monoclinic HfO2, defect pair of a substitutional Ba impurity at the Hf site and a substitutional F impurity at the O site (BaHf–FO), in its lowest form at each charge; hybrid DFT (HSE06) (remark: it may have changed its form; not checked against measurements); strain-induced shift in formation energy under -2% in-plane biaxial strain on (001), q = -1, E_F = E_VBM 680 meV
VN (P-6m2), interstitial F, most stable site, F next to 3 V and 6 N, F taken from HF with release of H2; DFT (r2SCAN) (remark: not checked against measurements); solution energy without ZPE correction 4.74 eV; solution energy E_sol including zero-point energy 4.76 eV
one Se atom on free-standing pristine monolayer 1H-WS2, where it lands; r2SCAN+rVV10; ω_max of the guest (harmonic, fixed sheet) 250 cm^-1
orthorhombic Hf0.5Zr0.5O2(100) on amorphous SiO2, Hf atom (bonded to 6 O at 1.96 to 2.81 Å and 1 H at 1.99 Å; bonded to the added H; 1.2 Å into the orthorhombic Hf0.5Zr0.5O2 from the interface) at an O vacancy with added 2 H (charge +2; 0.7 Å into the amorphous SiO2 from the interface) in a stack; HSE06 ΔSCF (remark: atoms' shifts narrowly missed their lab check; one small model of the interface; the alloy is an ordered stand-in; includes a wider rearrangement of the stack; the frozen core made Hf's shifts 21% too large in test molecules); Hf 4f binding-energy shift relative to the defect-free orthorhombic Hf0.5Zr0.5O2 mean line 0.17 eV